DFT results

crystal, space group, system, method, remark, result
gaseous SnF4(OMe2), -, name: (dimethyl ether)tetrafluorotin, binary-encounter-Bethe (BEB) theory on Hartree-Fock orbitals with an ωB97M-V threshold, not checked against measurements, maximum total electron ionization cross section σ_max 12.7 Å²; peak position of the electron-impact ionization cross section 104 eV
a free-standing (110) film of 8 cation layers cut from monoclinic (P21/c) HfO2, -, "at +3% biaxial strain, bare", r²SCAN+rVV10, this method missed its lab check, "interlayer relaxation between cation layers 1 and 2 relative to the bulk (numbered from the surface, averaged over both faces) -18.9 %; interlayer relaxation between cation layers 2 and 3 relative to the bulk (numbered from the surface, averaged over both faces) 8.3 %; interlayer relaxation between cation layers 3 and 4 relative to the bulk (numbered from the surface, averaged over both faces) -6.3 %; interlayer relaxation between cation layers 4 and 5 relative to the bulk (numbered from the surface, averaged over both faces) 3.5 %"
BF3 adsorbed on a β-Si3N4(0001) surface terminated with 6.0 OH nm⁻² and 6.0 NH nm⁻², -, "non-dissociative adsorption, θ = 0.67 nm⁻²", r²SCAN+rVV10, "the surface is metastable, as it has a lower form; a bond of the surface opens", "q_ads (Bader, net) -0.09 e; adsorbate-induced shift of the vacuum level 0.34 eV"
HfZrO4, Cmmm, Er on Zr's site, DD-RSH-CAM, a lower state may be missing; a further charge may be stable; this method missed its lab check, lower limit of the stable charge states -1 e